DFT (r2SCAN) run on monoclinic LiMg2In2 (C2/m) finished: ΔHf = -0.18 eV per atom
DFT (r2SCAN) run on orthorhombic YScO3 (Pnma) finished: ΔHf = -3.85 eV per atom
DFT (r2SCAN) run on Y4SiSb2Br (Pmmm) finished: ΔHf = -1.28 eV per atom
DFT (r2SCAN) run on trigonal Co2Os3Ir4C (P-3m1) finished: R(58.4 nm) from TDDFT = 32.9 %, R(30.4 nm) from TDDFT = 2.39 %, TDDFT absorption depth at 58.4 nm = 3.6 nm, TDDFT absorption depth at 30.4 nm = 15.1 nm
DFT (r2SCAN) run on tetragonal Mg2RhH2 (I4/mmm) finished: net magnetization = 0.00 μB per atom
rev-vdW-DF2 run on orthorhombic GaOF (Pmn21) finished: D_calc = 5.37 g cm⁻³, ΔE vs. competing phases = 31 meV/atom
DFT (r2SCAN) run on tetragonal Mn2ZnAs2 (P42/nmc) finished: maximum on-site magnetic moment = 3.94 μ_B, μ0M = 0.00 T, magnetic energy difference ΔE = E_other − EFM (lowest-energy other order) = -425 meV per magnetic atom
hybrid DFT (HSE06) run on trigonal Rb2HfF6 (P-3m1) finished: theoretical direct gap Eg^dir = 9.54 eV
DFT (r2SCAN) run on monoclinic Cs2BiReO6 (C2/c) finished: optical dielectric constant = 2.99, lowest optical phonon frequency at Γ = -26 cm⁻¹, highest zone-centre phonon wavenumber with the longitudinal-optical (LO) correction = 993 cm⁻¹
hybrid DFT (HSE06) run on tetragonal K2ZnGeSe4 (I-4) finished: theoretical direct gap Eg^dir = 2.66 eV
hybrid DFT (HSE06) run on rhombohedral ScAlF6 (R-3) finished: theoretical VBM–CBM gap = 9.41 eV
r2SCAN+rVV10 run on hexagonal BaCuP (P-6m2) finished: net magnetization = 0.00 μB per atom